DFT results

crystal  space group  case  method  result
Pd9InSb2  P-3m1  [0001]–[1-100] shear strain: +6.75%  DFT-HSE06  near-Fermi-level density of states (DOS, window half-width ≈ 0.4 eV) 0.263 states/eV per atom; strain-induced change in total energy 10.37 meV per atom; shear component of the stress tensor 2.837 GPa
CaSn2  P2_1/m  -  rev-vdW-DF2  near-Fermi-level density of states (DOS, window half-width ≈ 0.4 eV) 0.561 states/eV per atom
TiCu  Cmmm  -  optB88-vdW  near-Fermi-level density of states (DOS, window half-width ≈ 0.4 eV) 1.109 states/eV per atom
Hf2Te3Se  Cm  -  MS2  near-Fermi-level density of states (DOS, window half-width ≈ 0.4 eV) 0.214 states/eV per atom
Mo2ReS5Te  Cm  -  rev-vdW-DF2  near-Fermi-level density of states (DOS, window half-width ≈ 0.4 eV) 0.345 states/eV per atom
Ti3WN2  Imma  -  DFT (LDA)  near-Fermi-level density of states (DOS, window half-width ≈ 0.4 eV) 0.639 states/eV per atom
Zr3Si  Pm-3n  -  DFT-r2SCAN  near-Fermi-level density of states (DOS, window half-width ≈ 0.4 eV) 1.149 states/eV per atom
Ba2NaO3  Immm  -  DFT-PBEsol  near-Fermi-level density of states (DOS, window half-width ≈ 0.4 eV) 1.320 states/eV per atom